Computed values

According to HSE, Ba on Al's site in zinc-blende AlP (space group F-43m) has a distance from the Ba atom to its nearest neighbour, P (charge +1) of 2.89 Å, a displacement of the Ba atom from the lattice site (charge +1) of 1.07 Å, a distance from the Ba atom to its nearest neighbour, P (charge 0) of 2.81 Å, a displacement of the Ba atom from the lattice site (charge 0) of 0.90 Å, a distance from the Ba atom to its nearest neighbour, P (charge -1) of 2.83 Å and a displacement of the Ba atom from the lattice site (charge -1) of 0.66 Å.